Computed values

Crystal & Space group & Method & Bulk modulus [GPa] \\
\hline
AgMg15O16 & I4/mmm & DFT (r2SCAN) & 163 \\
orthorhombic CaPtGa$_2$ & Cmcm, no. 63 & DFT (r2SCAN) & 69 \\
orthorhombic TiCoB$_3$ & Cmcm, no. 63 & DFT (r2SCAN) & 280 \\
orthorhombic FeIrTa$_2$O$_8$ & Cmm2, no. 35 & r²SCAN+U & 235 \\